Compound	Symmetry	Case	Functional	Remark	Formation enthalpy [eV atom⁻¹]	measured
CaSrPI	R3m, no. 160	-	r2SCAN meta-GGA	-	-1.7	-
ordered SrCuSc<sub>0.5</sub>Al<sub>0.5</sub>N	Imma, no. 74	-	HSE06 hybrid DFT	-	-0.5	-
AlGaSe<sub>3</sub>	C2/m, no. 12	free-standing 2D crystal, 1L nanosheet	r²SCAN+D3(BJ)	-	-0.7	-
In2Ga3P3S3	Pmm2	-	PET-MAD-S 1.6 (machine-learned potential)	-	-0.6	-
Sr3CaGe2S8	C2	-	DFT (PBEsol)	-	-1.4	-
Cs2K4I5Br	Amm2	-	HSE06 hybrid DFT	-	-1.7	-
AlSb	P4<sub>2</sub>/mnm, no. 136	-	HSE06 hybrid DFT	-	-0.2	AlSb (F-43m): formation enthalpy = -0.26 eV/atom
Hf<sub>6</sub>N<sub>5</sub>	C2/m, no. 12	-	SOGGA	doubtful: it includes the strain energy of another functional's geometry	-1.8	-
BaPb3	R-3m	-	DFT (PBEsol)	-	-0.4	formation enthalpy = -176 kJ/mol
Mn2VGeN	I4/mcm	-	r2SCAN meta-GGA	doubtful	-0.5	-
Ga<sub>4</sub>In<sub>2</sub>Te<sub>3</sub>Se<sub>3</sub>	Cm, no. 8	-	r²SCAN+D3(BJ)	-	-0.5	-
Br<sub>2</sub>ICl	C2/m, no. 12	-	PET-MAD-S 1.6+D3(BJ) (machine-learned potential)	-	-0.3	-
Al<sub>2</sub>Ga<sub>3</sub>AsNP<sub>3</sub>	C222<sub>1</sub>, no. 20	-	MS-B86bl	doubtful: it includes the strain energy of another functional's geometry	-0.5	-
La<sub>2</sub>SbTe<sub>3</sub>	P4/nmm, no. 129	-	r²SCAN+SOC	doubtful: it includes the strain energy of another functional's geometry	-1.5	-
RhCs<sub>2</sub>F<sub>4</sub>Cl<sub>2</sub>	I4/mmm, no. 139	-	r2SCAN meta-GGA	-	-2.1	-
ZnNi<sub>8</sub>Si<sub>2</sub>	Immm, no. 71	-	HSE06 hybrid DFT	doubtful: it includes the strain energy of another functional's geometry	-0.3	-
ordered ScInTe<sub>0.5</sub>Se<sub>1.5</sub>	R3m, no. 160	-	DFT (PBEsol)	-	-1.1	-
PbK<sub>2</sub>SeTe	P2<sub>1</sub>/m, no. 11	-	HSE06 hybrid DFT	-	-0.9	-
AuTa<sub>4</sub>SiC<sub>2</sub>	P-6m2, no. 187	-	r²SCAN+D3(BJ)	-	-0.6	-
LiNaRbAsCl<sub>6</sub>	R3, no. 146	-	HSE06 hybrid DFT	-	-1.4	-
Pb<sub>2</sub>NaK<sub>2</sub>Cl<sub>8</sub>	P-1, no. 2	-	MS1	doubtful: it includes the strain energy of another functional's geometry	-1.4	-
ordered In<sub>0.5</sub>Ga<sub>0.5</sub>S<sub>0.75</sub>Se<sub>0.25</sub>	Cm, no. 8	free-standing 2D crystal, 1L nanosheet	r²SCAN+D3(BJ)	-	-0.7	-
AgYSrSSe<sub>2</sub>	Cmcm, no. 63	-	DFT-LDA	doubtful: it includes the strain energy of another functional's geometry	-1.6	-
Sn<sub>2</sub>S<sub>3</sub>	P2<sub>1</sub>/m, no. 11	free-standing 2D crystal, 1L nanosheet	PET-OMat-S (machine-learned potential)	doubtful: it includes the strain energy of another functional's geometry	-0.3	-